Task: estimate the r2SCAN+rVV10 result for GaLiRb2Cl6 [P-3m1].
Answer: valence-band hole effective mass within the ab plane 1.8 mₑ and hole effective mass along the c axis 3.0 mₑ

Task: estimate the DFT-r2SCAN result for RuMg2H4 [Cmcm].
Answer: mean Mg Bader volume 5.9 Å^3, mean Ru Bader volume 22.0 Å^3 and mean H Bader volume 9.0 Å^3